We ran GGA-PBEsol on SnCd2Se2Te (P3m1, #156) and found that its lattice constant a is 4.150 Å, its cell length c is 10.09 Å, its ρ is 6.942 g/cm³, its average distance from each atom to its closest neighbor is 2.884 Å, its minimum first-shell distance around Se is 2.834 Å and its distance from Se to its farthest first-shell neighbor is 2.962 Å.
When ordered AlAs0.5Sb0.5 (P-4m2, #115) (cell parameters taken from Ga2AsSb) is calculated with PBE+D3(BJ), the elastic constant C33 is 90.79 GPa, the elastic constant C44 is 43.51 GPa, the VRH Poisson's ratio is 0.263, the longitudinal sound speed in the polycrystalline material is 5.135 km/s, the polycrystalline transverse sound velocity is 2.913 km/s and the elastic Debye temperature θD is 325.6 K.
We ran GGA-PBE on NaNiSe2 (sodium nickel selenide) (C2/c, #15) (ε_biax = +1% in the (001) plane) and found that its theoretical band-gap energy is 0.0 eV.
When a two-dimensional structure of ReMoTe4 (rhenium molybdenum telluride) is calculated with optB88-vdW, the work function Φ is 4.5 eV.
We ran GGA-PBEsol on YMn3V3Ge6 (yttrium manganese vanadium germanide) (P6mm, #183) and found that its ρ is 7.427 g/cm³, its average distance from each atom to its closest neighbor is 2.534 Å, its lattice constant a is 5.153 Å, its cell length c is 8.190 Å and its average distance from the V site to its 10 nearest neighbors is 2.600 Å.
When Janus SnSSe is calculated with PBE+D3(BJ), the atomic volume is 24 Å³/atom.
We ran SevenNet-0 (machine-learned potential) on Nb3RuCN2 (I4mm, #107) and found that its minimum optical phonon frequency ω_min at the Γ point (imaginary modes negative) is -60.16 1/cm.
We ran MACE-MPA-0 (machine-learned potential) on PbZnSSe (P3m1, #156) and found that its formation energy per atom is -0.5 eV/atom.